{"compound": "VMgLaO5", "space_group": "P21/c", "method": "r²SCAN+U", "shear modulus of elasticity [GPa]": 41, "modulus of elasticity in tension [GPa]": 105}
{"compound": "TlRh2Zr2Li2Sb", "space_group": "P-4m2", "method": "r2SCAN meta-GGA", "K_0 [GPa]": 131}
{"compound": "Pt2BaS3(102) slab", "space_group": "P41212", "method": "r2SCAN meta-GGA", "remark": "may be polar", "surface energy [J/m2]": 0.86}
{"compound": "monoclinic HfO2", "method": "Meep, on r²SCAN with the gap of HSE06", "metalens zone efficiency at 365 nm [%]": 66}
{"compound": "Bi2CaO6(0001) slab", "space_group": "P-31m", "method": "r2SCAN meta-GGA", "ionization potential (IP) [eV]": 6.31}
{"compound": "PdNb5Li2", "space_group": "Cmmm", "method": "r2SCAN meta-GGA", "formation enthalpy [eV/atom]": -0.01}
{"compound": "Ta3HfGe4As4", "space_group": "P4mm", "method": "r2SCAN meta-GGA", "volume [Å³ per atom]": 17.3}
{"compound": "Cs2NbO2F5", "space_group": "Fmm2", "method": "BSE on r²SCAN", "oxygen K-edge XANES linear dichroic signal [Mb]": 14.93, "Bethe-Salpeter exciton binding energy E_b of the first O 1s absorption peak [eV]": 4.2}
{"compound": "AlBe4AsSe4", "space_group": "I-4", "system": "temperature: 300, grain: 20", "method": "r2SCAN meta-GGA", "κ_L,c(300 K) from DFT (r2SCAN) + phonon BTE [W m-1 K-1]": 42.08}
{"compound": "ZrSnO4", "space_group": "P2/c", "system": "temperature: 300", "method": "r2SCAN meta-GGA", "lattice contribution to the thermal conductivity at room temperature, maximized over direction (Boltzmann equation, r2SCAN functional) [W m-1 K-1]": 14.40, "average LTC at room temperature excluding isotope scattering, from r2SCAN Boltzmann transport calculations [W m-1 K-1]": 12.96, "four-phonon contribution to the total scattering rate of heat-carrying phonons at room temperature (BTE, r2SCAN) [%]": 2.8, "thermal-conductivity-weighted median phonon mean free path at room temperature from r2SCAN BTE calculations [nm]": 50.1, "lattice contribution to the thermal conductivity along a at room temperature (Boltzmann transport, r2SCAN functional) [W m-1 K-1]": 14.27, "κ_lat,b (300 K, BTE, r2SCAN) [W m-1 K-1]": 10.25}
{"compound": "Ga4Mg7Ba2K2F24", "space_group": "Fd-3m", "method": "a learned potential, quasi-harmonic to first order, on a structure that the potential relaxed and DFT didn't", "average linear thermal expansion coefficient at room temperature (machine-learning potential) [10⁻⁶/K]": 21.5, "thermodynamic Grüneisen parameter at room temperature computed with a machine-learned interatomic potential": 1.53, "(∂P/∂T)_V at room temperature from a machine-learned interatomic potential [MPa/K]": 4.12, "MLIP-predicted coefficient of thermal expansion α_a at room temperature [10⁻⁶/K]": 21.5, "linear thermal expansion coefficient along the b axis at room temperature from a machine-learned potential [10⁻⁶/K]": 21.5, "α_c (300 K, MLIP) [10⁻⁶/K]": 21.5}
{"compound": "CrCs2Te2", "space_group": "Ibam", "method": "r2SCAN meta-GGA", "K_0 [GPa]": 15}